optB88-vdW//r²SCAN+rVV10 predicts that the reaction [C5H7O2]* + MoCl5 → Cl* + [C5H7O2]MoCl4* at a full inhibitor layer of acetylacetone (enol) (bound by Hacac + OH* → C5H7O2* + H2O; 2.8 per nm²) on w-CoO(0001) with a bridging OH density of 5.7 × 10¹⁴ cm⁻² (Co native oxide model) (slab cell with a surface area of 1.40 nm²) (remark: not checked against measurements; from a constrained structure, not a true saddle; its electronic state is in doubt; this method nearly closes the oxide's gap) has a ΔE‡ relative to the separated reactants of -0.69 eV and a barrier height measured from the adsorbed state of 2.61 eV.